Calculated properties

crystal	space group	expt.	functional	log moment slope with log volume	hydrostatic bulk modulus [GPa]
4H-NbSe2	P-6m2	NbSe2 (P63/mmc): bulk modulus = 41 GPa	r2SCAN+rVV10	0.83	34.7
manganese arsenide (Mn2As)	P4/nmm	-	r²SCAN	0.63	74.1
Y3Si2	P4/mbm	-	r²SCAN	0.68	78.8
Mn-Ru-Al compound MnRu5Al4	P4/mmm	-	r²SCAN	1.82	217
ruthenium iridium oxide (Ru2IrO6)	P321	-	r²SCAN	2.63	242
aluminum vanadium selenide (AlV4Se8)	F-43m	-	r²SCAN	0.45	69.6
TiMn	Pm-3m	-	r²SCAN	3.22	81.4
Zr-Pd-Zn compound Zr3PdZn8	R3m	-	r²SCAN	0.76	120
calcium platinum oxide (CaPt2O6)	P-31m	-	r²SCAN	0.01	93.0
Ti-Nb-In-Sn compound Ti2Nb10InSn3	Pmmm	-	r²SCAN	4.82	156
Y4P2Te	R-3m	-	r2SCAN+rVV10	-0.16	67.6
titanium chromium phosphide (TiCrP)	P-62m	-	r²SCAN	8.99	203
Ni3VSe4	P-43m	-	r²SCAN	0.78	43.4
Co-Pt compound CoPt3	Cmmm	-	r²SCAN	0.40	243
CrV3O10	P-4m2	-	r2SCAN+U+rVV10	-0.12	52.0
AgRhTeO6	P-31c	-	r²SCAN	7.66	74.8